{"compound": "amorphous InGaZnO4 capped with amorphous SiO2", "system": "O atom (bonded to 2 Ga at 1.82 to 1.88 Å and 1 Zn at 1.94 Å; 2.8 Å from the defect's centre; 5.6 Å into the amorphous InGaZnO4 from the interface) at an O vacancy with added F (charge +1; 6.4 Å into the amorphous InGaZnO4 from the interface) in a stack", "method": "HSE06 ΔSCF", "remark": "atoms' shifts narrowly missed their lab check; one small model of the interface", "O 1s core-level shift (CLS) referenced to the same atom in the defect-free cell [eV]": 0.84}
{"compound": "beta-gallia", "space_group": "C2/m", "system": "Hf–Li defect pair (Hf_Ga–Li_Ga), charge -1, on the Ga site with 6 O at 1.94 to 2.07 Å, atom: O with 1 Ga at 1.81 Å, 1 Hf at 1.94 Å and 1 Li at 2.13 Å, 1.9 Å from the defect", "method": "PBEsol ΔSCF on r2SCAN geometries", "remark": "such values missed their lab check", "O 1s binding energy shift with respect to the corresponding site in the pristine bulk [eV]": -0.72, "O 1s core-level shift with respect to the site-averaged pristine bulk value [eV]": -0.94}
{"compound": "In-Ga-Zn oxide (amorphous, 2:3:1 metal atomic ratio)", "system": "O atom (neighbours Ga at 1.89 Å (which has 4 O), Ga at 1.93 Å (5 O), In at 2.23 Å (6 O), In at 2.51 Å (5 O); 3.37 Å from the defect) at an O vacancy holding one H (charge +1; as H on metal; the missing O was bonded to 1 In, 1 Ga and 2 Zn; nearest metals Zn at 1.9 Å, Zn at 2.0 Å, Ga at 2.1 Å, In at 2.4 Å and In at 3.3 Å)", "method": "r2SCAN ΔSCF", "remark": "not checked against measurements; a learned potential made the glass; without the cell's charged background, about 0.2 eV higher per unit of positive charge", "ΔBE(O 1s) relative to the O mean in the defect-free film [eV]": 0.43}
{"compound": "In-Ga-Zn oxide (amorphous, 2:1:3 metal atomic ratio)", "system": "O atom (neighbours Ga at 1.85 Å (which has 3 O), Zn at 2.01 Å (4 O), In at 2.33 Å (5 O), In at 2.46 Å (6 O); 2.61 Å from the defect) at an O vacancy holding one H (charge -1; as H on metal; the missing O was bonded to 1 Ga and 3 Zn; nearest metals Ga at 1.8 Å, Zn at 1.9 Å, Zn at 2.5 Å, Zn at 2.9 Å and Zn at 3.3 Å)", "method": "r2SCAN ΔSCF", "remark": "not checked against measurements; a learned potential made the glass; it may ionize in a larger cell; metals trap two of the electrons, and in HSE06 such forms are almost never as stable as charge +1; without the cell's charged background, about 0.2 eV higher per unit of positive charge", "ΔBE(O 1s) relative to the O mean in the defect-free film [eV]": 0.24}
{"compound": "bare amorphous HfO2", "system": "O atom (in OH; bonded to H, and to Hf of the surface; accepting an H bond from O) of reacted H2O (split into OH (on Hf) and H (on O)), coverage 0.84 per nm²", "method": "HSE06 ΔSCF on r2SCAN+rVV10 geometries", "remark": "not checked against measurements; one small patch, and a learned potential made the glass; other products may be lower", "O 1s chemical shift referenced to the oxygen atom bonded to 2 H in the free H2O molecule [eV]": -3.17}
{"compound": "amorphous InGaZn4O7 capped with amorphous Al2O3", "system": "O atom (bonded to 1 N at 1.54 Å and 2 Al at 1.77 to 1.84 Å; bonded to the added N; 5.1 Å into the amorphous Al2O3 from the interface) at an O vacancy with added N (charge +1; 5.3 Å into the amorphous Al2O3 from the interface) in a stack", "method": "HSE06 ΔSCF", "remark": "atoms' shifts narrowly missed their lab check; one small model of the interface", "O 1s core-level shift (CLS) referenced to the same atom in the defect-free cell [eV]": 2.32}
{"compound": "In-Ga-Zn oxide (amorphous, 3:1:1 metal atomic ratio)", "system": "O atom (of a hydroxyl; neighbours Ga at 1.99 Å (which has 6 O), In at 2.21 Å (5 O), In at 2.51 Å (6 O); H at 0.982 Å; 0.98 Å from the defect) at interstitial H (charge +1; as a hydroxyl; nearest metals Ga at 2.4 Å, In at 2.6 Å, In at 2.7 Å, Zn at 2.8 Å and In at 3.0 Å)", "method": "LAK ΔSCF on r2SCAN geometries", "remark": "a learned potential made the glass; without the cell's charged background, about 0.2 eV higher per unit of positive charge", "ΔBE(O 1s) relative to the O mean in the defect-free film [eV]": 1.79}
{"compound": "amorphous In-Ga oxide (In:Ga = 1:2)", "system": "O atom (neighbours Ga at 1.92 Å (which has 5 O), In at 2.13 Å (6 O), In at 2.14 Å (6 O), In at 2.38 Å (6 O)), defect-free, quenched sample 3", "method": "HSE06 ΔSCF on r2SCAN geometries", "remark": "not checked against measurements; a learned potential made the glass", "ΔBE(O 1s) relative to the O mean in the defect-free film [eV]": -0.47}
{"compound": "In-Ga-Zn oxide (amorphous, 5:1:3 metal atomic ratio)", "system": "O atom (neighbours Ga at 1.82 Å (which has 4 O), In at 2.07 Å (5 O), In at 2.19 Å (6 O)), defect-free, quenched sample 5", "method": "r2SCAN ΔSCF", "remark": "not checked against measurements; a learned potential made the glass", "ΔBE(O 1s) relative to the O mean in the defect-free film [eV]": 0.26}
{"compound": "amorphous In-Ga-Zn oxide (In:Ga:Zn = 5:1:6)", "system": "O atom (of a hydroxyl; neighbours Zn at 1.96 Å (which has 4 O), Zn at 1.99 Å (4 O), In at 2.18 Å (4 O); H at 1.008 Å; 1.01 Å from the defect) at interstitial H (charge +1; as a hydroxyl; nearest metals Zn at 2.4 Å, Zn at 2.4 Å, In at 2.6 Å, Ga at 2.7 Å and In at 2.9 Å)", "method": "LAK ΔSCF on r2SCAN geometries", "remark": "a learned potential made the glass; without the cell's charged background, about 0.2 eV higher per unit of positive charge", "ΔBE(O 1s) relative to the O mean in the defect-free film [eV]": 2.07}
{"compound": "In-Ga-Zn oxide (amorphous, 1:3:6 metal atomic ratio)", "system": "O atom (neighbours Ga at 1.81 Å (which has 4 O), Zn at 1.90 Å (4 O), Zn at 1.97 Å (4 O); 2.46 Å from the defect) at an O vacancy (charge 0; the missing O was bonded to 2 Ga and 2 Zn; nearest metals Ga at 1.5 Å, Zn at 1.6 Å, Zn at 2.3 Å, Ga at 2.7 Å and Ga at 3.5 Å)", "method": "HSE06 ΔSCF on r2SCAN geometries", "remark": "not checked against measurements; a learned potential made the glass", "ΔBE(O 1s) relative to the O mean in the defect-free film [eV]": 0.00}
{"compound": "amorphous InGaZnO4 capped with amorphous HfO2", "system": "O atom (bonded to 2 Ga at 1.91 to 2.02 Å and 2 In at 2.17 to 2.48 Å; 4.4 Å from the defect's centre; 4.4 Å into the amorphous InGaZnO4 from the interface) at an O vacancy (charge +2; 0.9 Å into the amorphous InGaZnO4 from the interface) in a stack", "method": "PBEsol ΔSCF on HSE06 geometries", "remark": "atoms' shifts narrowly missed their lab check; one small model of the interface; includes a wider rearrangement of the stack", "O 1s core-level shift (CLS) referenced to the same atom in the defect-free cell [eV]": 1.00, "ΔEB^initial(O 1s) vs. the same atom without the defect [eV]": 1.01, "ΔEB^final(O 1s), screening term only, vs. the same atom without the defect [eV]": -0.01}
{"compound": "OH-terminated bixbyite In2O3(111) with a bridging OH density of 3.4 nm⁻²", "system": "O atom (in CH4InO; bonded to H and In; accepting an H bond from O) of the adsorbed product of the step O-InMe2* + H2O → O-InMe(OH)* + CH4 (earlier: InMe3 binds at O-H and loses Me as CH4), coverage 0.56 per nm²", "method": "HSE06 ΔSCF on r2SCAN+rVV10 geometries", "remark": "not checked against measurements; the product may have lower forms", "O 1s chemical shift referenced to the oxygen atom bonded to 2 H in the free H2O molecule [eV]": -4.11}
{"compound": "NH2-, OH- and NH-terminated amorphous Si2N2O (1.7, 3.4 and 3.4 per nm², respectively)", "system": "O atom (in C2HF3O2; bonded to H and C; accepting an H bond from O) of reacted CF3COOH (inserted into a surface Si-N bond), coverage 0.85 per nm²", "method": "PBEsol ΔSCF on r2SCAN+rVV10 geometries", "remark": "not checked against measurements; one small patch, and a learned potential made the glass; the surface is metastable, as it has a lower form; other products may be lower", "O 1s core-electron binding energy shift (ΔCEBE) relative to the O with bonded neighbours H and C in CF3COOH vapour [eV]": -2.63}
{"compound": "amorphous In3GaZn2O8 capped with amorphous Al2O3", "system": "O atom (bonded to 3 Al at 1.83 to 1.93 Å; 4.7 Å from the defect's centre; 4.0 Å into the amorphous Al2O3 from the interface) at an O vacancy (charge +2; 0.4 Å into the amorphous Al2O3 from the interface) in a stack", "method": "HSE06 ΔSCF", "remark": "atoms' shifts narrowly missed their lab check; one small model of the interface; includes a wider rearrangement of the stack; not converged with the cell's size", "O 1s core-level shift (CLS) referenced to the same atom in the defect-free cell [eV]": 1.48}
{"compound": "tetragonal strontium titanium oxide", "space_group": "I4/mcm", "system": "vacancy–H defect pair (v_O–H_i), charge +1, on the O site with 2 Ti at 1.96 Å and 4 Sr at 2.67 to 2.85 Å, atom: O with 2 Ti at 1.85 to 2.02 Å and 4 Sr at 2.71 to 2.85 Å, 3.9 Å from the defect", "method": "r2SCAN ΔSCF", "remark": "such values missed their lab check; the H fills the vacancy", "O 1s binding energy shift with respect to the corresponding site in the pristine bulk [eV]": 0.34, "O 1s core-level shift with respect to the site-averaged pristine bulk value [eV]": 0.34, "O 1s initial-state CLS vs. the equivalent site in defect-free bulk [eV]": 0.33, "final-state relaxation contribution to the O 1s BE shift from the perfect-lattice value at the same site [eV]": 0.01}
{"compound": "α-Al2O3", "space_group": "R-3c", "system": "Ga on Al's site next to Ge on Al's site, charge +1, atom: O with 2 Al at 1.87 to 1.89 Å, 1 Ge at 1.95 Å and 1 Ga at 2.10 Å, 2.0 Å from the defect", "method": "HSE06 ΔSCF on r2SCAN geometries", "remark": "such values missed their lab check", "O 1s XPS chemical shift relative to the defect-free host [eV]": 0.61}
{"compound": "4H-silicon carbide", "system": "S–O defect pair (S_C–O_i), 4H polytype, charge 0, on the C site with 4 Si at 1.89 Å, atom: O with 3 Si at 1.74 to 1.77 Å, part of the defect", "method": "PBEsol ΔSCF on r2SCAN geometries", "remark": "such values missed their lab check", "O 1s core-level binding energy shift relative to substitutional O on the C site in charge state +2 [eV]": -3.87}
{"compound": "α-cristobalite SiO2(101) surface with 4.9 single silanol groups per nm²", "system": "O atom (in H2IO3Si; bonded to 2 O) of the adsorbed product of the step O-SiH2I* + O3 → O-SiHI(OOOH)* (earlier: SiH2I2 binds at O-H and loses I as HI), coverage 0.61 per nm²", "method": "PBEsol ΔSCF on r2SCAN+rVV10 geometries", "remark": "not checked against measurements; the product may have lower forms; less sure, as electrons probably drifted into a level that the hole pulls down", "O 1s CLS vs. O bonded to 2 O in gas-phase O3 [eV]": -6.05}
{"compound": "amorphous HfO2 on amorphous In3GaZn2O8", "system": "O atom (bonded to 3 In at 2.16 to 2.39 Å and 1 Hf at 2.19 Å; 4.6 Å from the defect's centre; 1.1 Å into the amorphous In3GaZn2O8 from the interface) at an O vacancy (charge 0; 0.5 Å into the amorphous In3GaZn2O8 from the interface) in a stack", "method": "PBEsol ΔSCF on HSE06 geometries", "remark": "atoms' shifts narrowly missed their lab check; one small model of the interface", "O 1s core-level shift (CLS) referenced to the same atom in the defect-free cell [eV]": 0.08, "ΔEB^initial(O 1s) vs. the same atom without the defect [eV]": 0.02, "ΔEB^final(O 1s), screening term only, vs. the same atom without the defect [eV]": 0.06}
{"compound": "amorphous indium-gallium oxide (3:1 In:Ga)", "system": "O atom (of those within 4 Å) whose 1s level changes most at interstitial H (charge -1)", "method": "r2SCAN ΔSCF", "remark": "not checked against measurements; a learned potential made the glass; without the cell's charged background, about 0.2 eV higher per unit of positive charge; some sites may ionize in a larger cell; some sites aren't minima in HSE06; some sites include a lasting rearrangement of the glass; most sites probably have a lower form", "mean O 1s binding energy of the 8 sites bound to 4 In minus that of all O atoms in the defect-free film [eV]": -0.60, "site-averaged oxygen 1s core-electron binding energy shift (ΔCEBE) for the 3 sites bonded to 1 indium and 2 gallium atoms, relative to the oxygen mean in the defect-free film [eV]": 0.21}
{"compound": "HfO2/SiO2/Si0.75Ge0.25(001) (channel strained to Si)", "system": "O atom (bonded to 2 Si at 1.62 Å with an angle of 148°; 3.3 Å from the defect's centre; 2.5 Å into the amorphous SiO2 from the Si0.75Ge0.25/SiO2 interface at the channel's upper face) at a Si dangling bond (backed by one Ge, one O and one Si) with added NH2 (charge 0; 0.3 Å into the amorphous SiO2 from the Si0.75Ge0.25/SiO2 interface at the channel's upper face) in a stack", "method": "r2SCAN ΔSCF on HSE06 geometries", "remark": "atoms' shifts narrowly missed their lab check; one small model of the interface; the alloy is an ordered stand-in", "O 1s core-level shift (CLS) referenced to the same atom in the defect-free cell [eV]": 0.09}
{"compound": "amorphous indium-gallium oxide (1:1 In:Ga)", "system": "O atom (neighbours Ga at 1.88 Å (which has 4 O), Ga at 1.89 Å (5 O), Ga at 1.92 Å (4 O); 2.36 Å from the defect) at interstitial H (charge -1; as H on metal; nearest metals Ga at 1.7 Å, Ga at 2.0 Å, In at 3.1 Å, In at 3.1 Å and In at 3.3 Å)", "method": "r2SCAN ΔSCF", "remark": "not checked against measurements; a learned potential made the glass; usually not the lowest form at this charge; without the cell's charged background, about 0.2 eV higher per unit of positive charge", "ΔBE(O 1s) relative to the O mean in the defect-free film [eV]": 0.36}
{"compound": "amorphous gallium-zinc oxide (5:1 Ga:Zn)", "system": "O atom (neighbours Ga at 1.84 Å (which has 4 O), Ga at 1.94 Å (3 O), Ga at 1.98 Å (3 O); 2.49 Å from the defect) at an O vacancy with one H 2.0 Å away (charge -1; as H on metal; the missing O was bonded to 3 Ga; the metals nearest to the vacant site are Ga at 1.2 Å, Ga at 1.5 Å, Ga at 2.9 Å, Ga at 3.3 Å and Ga at 3.5 Å)", "method": "r2SCAN ΔSCF", "remark": "not checked against measurements; a learned potential made the glass; metals trap two of the electrons; includes a lasting rearrangement of the glass; without the cell's charged background, about 0.2 eV higher per unit of positive charge", "ΔBE(O 1s) relative to the O mean in the defect-free film [eV]": 0.09}
{"compound": "bare (111) face of Cu2O", "system": "O atom (in C2F3O2; bonded to C, and to Cu of the surface) of reacted CF3COOH (split into C2F3O2 (on Cu) and H (on O)), coverage 0.81 per nm²", "method": "HSE06 ΔSCF on r2SCAN+rVV10 geometries", "remark": "not checked against measurements; another termination may be more stable; the surface is metastable, as it has a lower form; includes a rearrangement of the slab; other products may be lower", "O 1s binding energy shift relative to O bonded to C in gas-phase CF3COOH [eV]": -2.24}
{"compound": "amorphous gallium-zinc oxide (2:1 Ga:Zn)", "system": "O atom (of a hydroxyl; neighbours Ga at 1.89 Å (which has 4 O), Zn at 2.09 Å (4 O), Zn at 2.45 Å (5 O); H at 0.990 Å; 0.99 Å from the defect) at interstitial H (charge -1; as a hydroxyl; nearest metals Ga at 2.2 Å, Ga at 2.2 Å, Zn at 2.4 Å, Ga at 2.9 Å and Ga at 3.1 Å)", "method": "LAK ΔSCF on r2SCAN geometries", "remark": "a learned potential made the glass; metals trap two of the electrons; without the cell's charged background, about 0.2 eV higher per unit of positive charge", "ΔBE(O 1s) relative to the O mean in the defect-free film [eV]": 0.97}
{"compound": "pristine Si0.5Ge0.5(100) with buckled dimers in a p(2×2) arrangement", "system": "O atom (bonded to O, and to Si of the surface) of intact adsorbed O3, coverage 0.82 per nm²", "method": "PBEsol ΔSCF on r2SCAN+rVV10 geometries", "remark": "not checked against measurements; one random arrangement of the alloy; at best metastable, as a reacted form is lower; less sure, as electrons probably drifted into a level that the hole pulls down", "BE(O 1s) − BE(O 1s, O bonded to O in O3 gas) [eV]": -5.71}
{"compound": "hydroxylated wurtzite ZnO(0001), with 5.6 bridging OH per nm²", "system": "O atom (bonded to H and C, and to Zn of the surface; accepting an H bond from O, donating an H bond to O) of intact adsorbed acetylacetone (enol), coverage 0.92 per nm²", "method": "HSE06 ΔSCF on r2SCAN+rVV10 geometries", "remark": "not checked against measurements; the slab has an unscreened polarization field; at best metastable, as a reacted form is lower; a bond of the surface opens", "ΔEB O 1s vs. gas-phase Hacac O bonded to H and C [eV]": -3.16}
{"compound": "SiO2 on Si(001) under 1.5% biaxial tension", "system": "O atom (bonded to 2 Si at 1.63 Å with an angle of 151°; 6.0 Å from the defect's centre; 5.0 Å into the amorphous SiO2 from the other interface) at interstitial H (charge +1; 4.7 Å into the amorphous SiO2 from the interface) in a stack", "method": "r2SCAN ΔSCF on HSE06 geometries", "remark": "atoms' shifts narrowly missed their lab check; one small model of the interface", "O 1s core-level shift (CLS) referenced to the same atom in the defect-free cell [eV]": 0.46}
{"compound": "HfO2/SiO2 (IL)/Si(110)", "system": "O atom (bonded to 4 Hf at 2.11 to 2.35 Å; 2.1 Å from the defect's centre; 1.6 Å into the amorphous HfO2 from the SiO2/HfO2 interface nearest the channel's upper face) at an O vacancy (charge 0; 3.5 Å into the amorphous HfO2 from the SiO2/HfO2 interface nearest the channel's upper face) in a stack", "method": "PBEsol ΔSCF on HSE06 geometries", "remark": "atoms' shifts narrowly missed their lab check; one small model of the interface; includes this model's interface dipole", "shift in the oxygen 1s binding energy from its average in the interior of the amorphous SiO2 on the channel's upper face in the structure without the defect [eV]": -1.06, "initial-state part of the O 1s CLS referenced to the defect-free amorphous SiO2 mean line on the channel's upper face [eV]": 0.31, "screening contribution to the O 1s CLS vs. the mean line in defect-free amorphous SiO2 on the upper face of the channel [eV]": -1.37}
{"compound": "amorphous In-Ga-Zn oxide (In:Ga:Zn = 3:2:1)", "system": "O atom (of a hydroxyl; neighbours Ga at 1.90 Å (which has 4 O), Zn at 2.00 Å (5 O); H at 1.000 Å; 1.0 Å from the defect) at interstitial H (charge +1; as a hydroxyl; nearest metals Ga at 2.2 Å, Ga at 2.4 Å, Zn at 2.5 Å, In at 3.0 Å and In at 3.0 Å)", "method": "HSE06 ΔSCF on r2SCAN geometries", "remark": "a learned potential made the glass; without the cell's charged background, about 0.2 eV higher per unit of positive charge", "ΔBE(O 1s) relative to the O mean in the defect-free film [eV]": 1.42}
{"compound": "amorphous In-Ga oxide (In:Ga = 1:5)", "system": "O atom (neighbours Ga at 1.85 Å (which has 4 O), Ga at 1.87 Å (4 O), In at 2.19 Å (6 O)), defect-free, quenched sample 5", "method": "r2SCAN ΔSCF", "remark": "not checked against measurements; a learned potential made the glass", "ΔBE(O 1s) relative to the O mean in the defect-free film [eV]": 0.12}